First-principles data

crystal	system	theory	remark	segregation energy from an interstitial site in bulk Ir (negative if bound) [eV]
H segregated at the Σ3 (111)[1-10] symmetric tilt grain boundary in fcc Ir	minimum-energy interstitial configuration, one solute per 0.77 nm²	r²SCAN	this method missed its lab check	-0.01